Computed values

When ordered KCd0.5Zn0.5F3 (space group Fm-3m, #225) is calculated with PBEsol, the computed VBM–CBM gap is 3.20 eV.
When CdCl2-type NiI2 is calculated with HSE06, the computed VBM–CBM gap is 2.35 eV. When NiI2 (R-3m) is measured, the band gap is 1.7 eV (charge-transfer gap).
We ran r²SCAN on TlCl3 (space group R-3c, #167) and found that its computed VBM–CBM gap is 1.27 eV.
We ran r²SCAN on NaIr2Si2 (space group I4/mmm, #139) and found that its formation energy is -0.67 eV per atom.
When LiTaSiO5 (space group Cc, #9) is calculated with PBE, the formation energy is -2.74 eV per atom.
When Eu2SeF2 (space group P-3m1, #164) is calculated with r2SCAN+rVV10, the volume is 20.8 A^3/atom.
We ran r2SCAN+U on FeTiOsO6 (space group P312, #149) and found that its formation energy is -1.99 eV per atom.
When ErB2C2 (space group P4/mbm, #127) is calculated with PBE (remark: 4f moments left out), the net spin moment is 0.00 μ_B/atom.
We ran r2SCAN+rVV10 on KNi2Se2 (space group I4/mmm) and found that its density is 5.30 g/cm³, its cohesive energy (E_coh) is 3.86 eV per atom and its electronic DOS g(EF) is 0.513 per eV per atom.
We ran PBE on Fe6SiP (space group P4/mmm, #123) and found that its net spin moment is 1.19 μ_B/atom.
When ZnPdF6 (space group R-3, #148) is calculated with r2SCAN+rVV10, the F2 release energy is 3.15 eV per molecule and the mass loss as F2 in the first decomposition step is 6.6 %.
When RbTlAg2I6 (space group P1, #1) is calculated with r2SCAN+rVV10, the volume is 40.1 A^3/atom.
We ran r²SCAN on Be3SiO5 (space group P21) and found that its bulk modulus is 133 GPa.
We ran a test of r2SCAN+U's magnetic order (no splitting calculated) on RbBa2Cr2F11 (space group I4/mmm) and found that its HSE06 mean altermagnetic band splitting is 0.000 eV.
When Nb5Au2Si (space group I4/mcm, #140) is calculated with PBE, the volume is 17.4 A^3/atom.
We ran r2SCAN+rVV10 on VO2F (space group Cmcm) and found that its computed VBM–CBM gap is 1.63 eV.